Computed values

With r²SCAN, we obtain for La2Zn15Ga2 (space group R-3m) an occupation n_5d per La atom of 3.3, an EF-referenced center of mass of the occupied La 5d partial DOS of -2.44 eV, an occupation n_4f per La atom of 0.2, an EF-referenced center of mass of the occupied La 4f partial DOS of -1.66 eV, an occupation n_3d per Zn atom of 10 and an EF-referenced center of mass of the occupied Zn 3d partial DOS of -7.91 eV. Calculations on Tb2RuB6 (space group Pbam) with r²SCAN yield an occupation n_5d per Tb atom of 2.1, an EF-referenced center of mass of the occupied Tb 5d partial DOS of -4.03 eV, an occupation n_4d per Ru atom of 7.0, an EF-referenced center of mass of the occupied Ru 4d partial DOS of -3.31 eV, an occupation n_2p per B atom of 2.4 and an EF-referenced center of mass of the occupied B 2p partial DOS of -4.29 eV. With r²SCAN, we obtain for ordered Sc2In0.5Al0.5N (space group P-6m2) an occupation n_3d per Sc atom of 1.6, an EF-referenced center of mass of the occupied Sc 3d partial DOS of -2.33 eV, an occupation n_5s per In atom of 1.2, an EF-referenced center of mass of the occupied In 5s partial DOS of -5.23 eV, an occupation n_5p per In atom of 2.3 and an EF-referenced center of mass of the occupied In 5p partial DOS of -2.33 eV. With r2SCAN+rVV10, we obtain for C2H15MgNO11S (space group P-1) an occupation n_2p per N atom of 3.8, a N 2p-band center vs. VBM (occupied states) of -6.87 eV, an occupation n_1s per H atom of 0.4, a H 1s-band center vs. VBM (occupied states) of -6.38 eV, an occupation n_2p per C atom of 2.3 and a C 2p-band center vs. VBM (occupied states) of -4.94 eV. With r2SCAN+rVV10, we obtain for C17H14FeO3 (space group P-1) an occupation n_2p per O atom of 4.4 and an O 2p-band center vs. VBM (occupied states) of -6.58 eV. With r²SCAN, we obtain for Ca3Pd4Ge2 (space group C2/m) an occupation n_4d per Pd atom of 9.5, an EF-referenced center of mass of the occupied Pd 4d partial DOS of -3.26 eV, an occupation n_4s per Ge atom of 1.6, an EF-referenced center of mass of the occupied Ge 4s partial DOS of -8.76 eV, an occupation n_4p per Ge atom of 3.3 and an EF-referenced center of mass of the occupied Ge 4p partial DOS of -2.96 eV. With r²SCAN, we obtain for Li2PdSb (space group F-43m) an occupation n_4d per Pd atom of 9.5, an EF-referenced center of mass of the occupied Pd 4d partial DOS of -3.04 eV, an occupation n_5s per Sb atom of 1.6, an EF-referenced center of mass of the occupied Sb 5s partial DOS of -9.85 eV, an occupation n_5p per Sb atom of 4.1 and an EF-referenced center of mass of the occupied Sb 5p partial DOS of -3.10 eV. Calculations on BaSrSnO4 (space group Cmcm) with r²SCAN yield an occupation n_5p per Ba atom of 5.9, a Ba 5p-band center vs. VBM (occupied states) of -10.25 eV, an occupation n_5s per Sn atom of 0.6, a Sn 5s-band center vs. VBM (occupied states) of -6.22 eV, an occupation n_5p per Sn atom of 0.9 and a Sn 5p-band center vs. VBM (occupied states) of -3.51 eV. With r²SCAN, we obtain for Sr6Ge5N2 (space group Pmmn) an occupation n_4s per Ge atom of 1.5, an EF-referenced center of mass of the occupied Ge 4s partial DOS of -8.21 eV, an occupation n_4p per Ge atom of 3.3, an EF-referenced center of mass of the occupied Ge 4p partial DOS of -2.29 eV, an occupation n_2p per N atom of 4.6 and an EF-referenced center of mass of the occupied N 2p partial DOS of -2.88 eV. With r²SCAN, we obtain for Sc3Ge2 (space group P4/mbm) an occupation n_3d per Sc atom of 1.8, an EF-referenced center of mass of the occupied Sc 3d partial DOS of -1.55 eV, an occupation n_4s per Ge atom of 1.4, an EF-referenced center of mass of the occupied Ge 4s partial DOS of -8.75 eV, an occupation n_4p per Ge atom of 3.3 and an EF-referenced center of mass of the occupied Ge 4p partial DOS of -2.64 eV. Calculations on C26H34Ag2N10O6 (space group P-1) with r2SCAN+rVV10 yield an occupation n_4d per Ag atom of 9.9, an Ag 4d-band center vs. VBM (occupied states) of -1.87 eV, an occupation n_2p per C atom of 2.6, a C 2p-band center vs. VBM (occupied states) of -5.31 eV, an occupation n_2p per O atom of 4.7 and an O 2p-band center vs. VBM (occupied states) of -4.20 eV. Calculations on MnIn2AlSe6 (space group C2/c) with r2SCAN+rVV10 yield an occupation n_4p per Se atom of 4.6 and an EF-referenced center of mass of the occupied Se 4p partial DOS of -2.86 eV. Calculations on Y2Au6In (space group P-3m1) with r²SCAN yield an occupation n_4d per Y atom of 2.0, an EF-referenced center of mass of the occupied Y 4d partial DOS of -2.99 eV, an occupation n_5d per Au atom of 9.7, an EF-referenced center of mass of the occupied Au 5d partial DOS of -4.80 eV, an occupation n_5s per In atom of 1.3 and an EF-referenced center of mass of the occupied In 5s partial DOS of -6.31 eV. Calculations on MgNi7P2 (space group I4/mmm) with r²SCAN yield an occupation n_3d per Ni atom of 8.9, an EF-referenced center of mass of the occupied Ni 3d partial DOS of -2.13 eV, an occupation n_3p per P atom of 3.9 and an EF-referenced center of mass of the occupied P 3p partial DOS of -5.81 eV. With r²SCAN, we obtain for SrCu2GaAl2 (space group Cmcm) an occupation n_3p per Al atom of 2.6 and an EF-referenced center of mass of the occupied Al 3p partial DOS of -3.10 eV. With r²SCAN, we obtain for Au2ZnAl (space group P4mm) an occupation n_5d per Au atom of 9.7, an EF-referenced center of mass of the occupied Au 5d partial DOS of -5.22 eV, an occupation n_3d per Zn atom of 10, an EF-referenced center of mass of the occupied Zn 3d partial DOS of -7.59 eV, an occupation n_3p per Al atom of 2.5 and an EF-referenced center of mass of the occupied Al 3p partial DOS of -4.36 eV. With r2SCAN+U, we obtain for Li2Mn2CrO6 (space group P21) an occupation n_3d per Mn atom of 4.9, a Mn 3d-band center vs. VBM (occupied states) of -4.34 eV, an occupation n_3d per Cr atom of 4.1, a Cr 3d-band center vs. VBM (occupied states) of -2.50 eV, an occupation n_2p per O atom of 5.1 and an O 2p-band center vs. VBM (occupied states) of -3.81 eV. With r²SCAN, we obtain for NiCu3Au4 (space group Pmmm) an occupation n_3d per Ni atom of 9.0, an EF-referenced center of mass of the occupied Ni 3d partial DOS of -0.96 eV, an occupation n_3d per Cu atom of 9.8, an EF-referenced center of mass of the occupied Cu 3d partial DOS of -2.52 eV, an occupation n_5d per Au atom of 9.7 and an EF-referenced center of mass of the occupied Au 5d partial DOS of -4.78 eV. With r²SCAN, we obtain for Zr6InBi (space group Amm2) an occupation n_4d per Zr atom of 3.1, an EF-referenced center of mass of the occupied Zr 4d partial DOS of -1.28 eV, an occupation n_5s per In atom of 1.1, an EF-referenced center of mass of the occupied In 5s partial DOS of -6.08 eV, an occupation n_5p per In atom of 2.5 and an EF-referenced center of mass of the occupied In 5p partial DOS of -2.11 eV. Calculations on YCuSnSeS2 (space group Cmcm) with r²SCAN yield an occupation n_4d per Y atom of 1.9, an occupation n_3d per Cu atom of 9.7, a Cu 3d-band center vs. VBM (occupied states) of -2.15 eV, an occupation n_5s per Sn atom of 1.9, a Sn 5s-band center vs. VBM (occupied states) of -5.80 eV and an occupation n_5p per Sn atom of 1.5. With r2SCAN+rVV10, we obtain for Sn3Bi2Sb6 (space group R-3m) an occupation n_5s per Sn atom of 1.7, an EF-referenced center of mass of the occupied Sn 5s partial DOS of -6.84 eV, an occupation n_5p per Sn atom of 2.2, an EF-referenced center of mass of the occupied Sn 5p partial DOS of -3.61 eV, an occupation n_6s per Bi atom of 1.9 and an EF-referenced center of mass of the occupied Bi 6s partial DOS of -11.03 eV. With r²SCAN, we obtain for Ni3Zn2Ga (space group P-3m1) an occupation n_3d per Ni atom of 9.0, an EF-referenced center of mass of the occupied Ni 3d partial DOS of -1.96 eV, an occupation n_3d per Zn atom of 10, an EF-referenced center of mass of the occupied Zn 3d partial DOS of -7.57 eV, an occupation n_4s per Ga atom of 1.3 and an EF-referenced center of mass of the occupied Ga 4s partial DOS of -7.70 eV. Calculations on B18H16S2 (space group P21/c) with r2SCAN+rVV10 yield an occupation n_2p per B atom of 2.4, a B 2p-band center vs. VBM (occupied states) of -2.88 eV, an occupation n_1s per H atom of 0.9, a H 1s-band center vs. VBM (occupied states) of -2.62 eV, an occupation n_3p per S atom of 3.8 and a S 3p-band center vs. VBM (occupied states) of -3.86 eV. Calculations on Ba2HgZnO2Se2 (space group P3m1) with r²SCAN yield an occupation n_2p per O atom of 5.4, an O 2p-band center vs. VBM (occupied states) of -1.60 eV, an occupation n_4p per Se atom of 5.2 and a Se 4p-band center vs. VBM (occupied states) of -1.92 eV. With r2SCAN+rVV10, we obtain for C16H15N3O2 (space group Cc) an occupation n_2p per N atom of 3.1 and a N 2p-band center vs. VBM (occupied states) of -4.88 eV. Calculations on Sc3RuGa2AlGe2 (space group Amm2) with r²SCAN yield an occupation n_4p per Ge atom of 3.2 and an EF-referenced center of mass of the occupied Ge 4p partial DOS of -3.20 eV. Calculations on RbPO3 (space group Cmcm) with r²SCAN yield an occupation n_4p per Rb atom of 6.0, a Rb 4p-band center vs. VBM (occupied states) of -8.38 eV, an occupation n_3p per P atom of 1.1, a P 3p-band center vs. VBM (occupied states) of -5.50 eV, an occupation n_2p per O atom of 5.0 and an O 2p-band center vs. VBM (occupied states) of -2.61 eV. With r²SCAN, we obtain for La12Ni6Sn (space group Im-3) an occupation n_5d per La atom of 2.3, an EF-referenced center of mass of the occupied La 5d partial DOS of -1.64 eV, an occupation n_4f per La atom of 0.2, an EF-referenced center of mass of the occupied La 4f partial DOS of -1.47 eV, an occupation n_3d per Ni atom of 8.8 and an EF-referenced center of mass of the occupied Ni 3d partial DOS of -2.14 eV. Calculations on KPt2S3 (space group R-3m) with r²SCAN yield an occupation n_3p per K atom of 6.0, a K 3p-band center vs. VBM (occupied states) of -13.81 eV, an occupation n_5d per Pt atom of 8.6, a Pt 5d-band center vs. VBM (occupied states) of -2.72 eV, an occupation n_3p per S atom of 4.5 and a S 3p-band center vs. VBM (occupied states) of -3.35 eV. Calculations on Ca3La2Sb3O14 (space group C2/m) with r²SCAN yield an occupation n_5p per Sb atom of 1.1, an EF-referenced center of mass of the occupied Sb 5p partial DOS of -4.21 eV, an occupation n_2p per O atom of 5.0 and an EF-referenced center of mass of the occupied O 2p partial DOS of -1.73 eV. Calculations on NiBi3 (space group P21/m) with r2SCAN+rVV10 yield an occupation n_3d per Ni atom of 8.9, an EF-referenced center of mass of the occupied Ni 3d partial DOS of -1.93 eV, an occupation n_6s per Bi atom of 1.9, an EF-referenced center of mass of the occupied Bi 6s partial DOS of -10.93 eV, an occupation n_6p per Bi atom of 3.1 and an EF-referenced center of mass of the occupied Bi 6p partial DOS of -2.99 eV. Calculations on NiAsSe (space group Pca21) with r²SCAN yield an occupation n_3d per Ni atom of 8.7, an EF-referenced center of mass of the occupied Ni 3d partial DOS of -2.59 eV, an occupation n_4s per As atom of 1.8, an EF-referenced center of mass of the occupied As 4s partial DOS of -11.21 eV, an occupation n_4p per As atom of 3.3 and an EF-referenced center of mass of the occupied As 4p partial DOS of -4.08 eV.